With r2SCAN+rVV10, we obtain for the reaction AlMe3 → AlMe2* + Me* (dissociative adsorption) on rutile TiO2 (110) with no adsorbates (lateral cell area of 1.15 nm²) (remark: not checked against measurements; sensitive to the slab's thickness) an E_ads before reaction (negative = bound) of -1.57 eV and a reaction energy relative to the separated reactants, product at the best site found of -2.26 eV.
With r2SCAN-D4//rev-vdW-DF2, we obtain for gaseous Zn2Br4 in the saturated vapor over solid ZnBr2 (framework structure with I41/acd symmetry and 16 formula units per primitive cell) (remark: the same calculation in rev-vdW-DF2 missed its lab check on differences between like compounds; melting and decomposition are ignored) a mole fraction x at the 1 Torr vapor-pressure temperature of 0.032.
Calculations on the reaction O-Cu(dmap)* + HCOOH → O-Cu(O2CH)* + Hdmap (co-reactant's ligand exchange; following O-H* + Cu(dmap)2 → O-Cu(dmap)* + Hdmap; the grafted Cu is bonded to one O and one OH of the surface; dmap = 1-dimethylamino-2-propoxo) on OH-terminated α-cristobalite SiO2(101), 4.9 single SiOH/nm² (lateral cell area of 1.63 nm²) with HSE06-D3(BJ)//r2SCAN+rVV10 (remark: not checked against measurements; the reference surface relaxed to a lower form) yield an E_ads before reaction (negative = bound) of -0.89 eV and an energy change from the separated reactants to the separated products, at the energetically preferred site found of 0.80 eV.
Calculations on a vanadium substitutional on Zr in baddeleyite (ZrO2) (charge -1, spin 1, about C1 symmetry, nucleus: O with 3 Zr at 2.13 to 2.21 Å and 1 V at 2.33 Å, 2.33 Å from the atom with the most spin) with DFT-HSE06 yield a ¹⁷O principal hyperfine coupling constant (smallest in magnitude) of 0.24 MHz, a principal component of A(¹⁷O) with the second-largest magnitude of 0.79 MHz, a ¹⁷O A-tensor eigenvalue of largest magnitude of 2.81 MHz and a core spin-polarisation contribution to A_iso(¹⁷O) of -0.57 MHz.
Calculations on a Zn atom (bonded to 4 O; 3.87 Å from the defect) at an O vacancy holding one H (charge +1; as H on metal; the missing O was bonded to 1 In and 3 Zn; nearest metals Zn at 1.9 Å, Zn at 1.9 Å, In at 2.4 Å, Zn at 2.8 Å and In at 3.0 Å) in amorphous In-Zn oxide (In:Zn = 1:2) with HSE06 on r2SCAN geometries (remark: such values missed their lab check; a learned potential made the glass; includes a lasting rearrangement of the glass) yield a ⁶⁷Zn quadrupolar coupling constant C_Q of -21.4 MHz.
Calculations on an ordered monolayer of the sulfonic acid C10H5F17O3S (R-SO3H → RSO3* + H*, R = 1H,1H,2H,2H-perfluorodecyl, H* on a surface anion) on bare GeO2(110) in the rutile structure (coverage 2.8 molecules nm⁻², 1 per surface cell) with rev-vdW-DF2 (remark: this kind of calculation missed its lab check; sensitive to the slab's thickness; such changes were mostly too negative) yield a vacuum level shift ΔE_vac on coating, excluding band bending of -0.98 eV.
With HISS, we obtain for a Ge dangling bond (backed by two Si and one Ge) near the interface of SiO2 on relaxed Si0.75Ge0.25(001) (1.4 Å into the Si0.75Ge0.25 from interface 1, total charge +1, reaction: Ge-H + H on an anion → bare Ge + H2) (remark: one path at one site in one model; the same calculation in HSE06 missed its lab check) a transition state energy (E_TS) with respect to the isolated neutral DB, gaseous H2 and a hole at the Si0.75Ge0.25 valence band edge of 0.25 eV and a final-state energy E_FS measured from the separated neutral dangling bond, gas-phase H2 and hole at the top of the Si0.75Ge0.25 valence band of -0.12 eV.
With DFT-r2SCAN, we obtain for Ti_i in Si-rich a-SiN:H with 13 at.% H (charge state q = 0, arithmetic mean over cells) (remark: not checked against measurements; the glass is a bond-switching model; an electronic state is unsure; a lower path may be missing) an energy barrier to migrate 10 Å from the most stable site of 3.35 eV.